Calculated properties

Compound	Space group	Case	Functional	Remark	Result
Sn2GeSi7	Cm, #8	biaxial ε∥ = +1%, (010) plane	PET-OMat-S (machine-learned potential)	-	energy relative to the unstrained cell 2.137 meV/atom; mean in-plane stress, positive in tension 1.482 GPa
Y3AlO6	R3	-1.2% uniaxial strain along [11-20]	GGA-PBEsol	-	energy relative to the unstrained cell 1.120 meV/atom; uniaxial stress, positive in tension -2.303 GPa
YSc2InN4	I4/mmm, #139	-2.4% [110] uniaxial strain	LDA	-	energy relative to the unstrained cell 7.506 meV/atom; uniaxial stress, positive in tension -8.221 GPa
Be12Co	I4/mmm, #139	biaxial ε∥ = -1%, (001) plane	PET-OMat-S (machine-learned potential)	-	energy relative to the unstrained cell 1.714 meV/atom; mean in-plane stress, positive in tension -3.471 GPa
InSbNP	P3m1, #156	biaxial ε∥ = +2%, (0001) plane	PBE+D3(BJ)	-	energy relative to the unstrained cell 10.63 meV/atom; mean in-plane stress, positive in tension 3.679 GPa
SnSi7	Pm	+1.5% biaxial strain in the (100) plane, other dimensions held	HSE03	doubtful: it includes the strain energy of another functional's geometry	energy relative to the unstrained cell 12.49 meV/atom
LaZnSn	Ima2, #46	+0.8% [010] uniaxial strain	PET-MAD-S 1.6 (machine-learned potential)	doubtful: it relaxed to a cell whose proportions differ from the given one's by over 8%	energy relative to the unstrained cell 0.412 meV/atom; uniaxial stress, positive in tension 0.643 GPa
LaYCr2O6	R3, #146	+2% [0001] uniaxial strain, lateral dimensions fixed	MACE-MPA-0 (machine-learned potential)	-	energy relative to the unstrained cell 2.974 meV/atom; uniaxial stress, positive in tension 3.880 GPa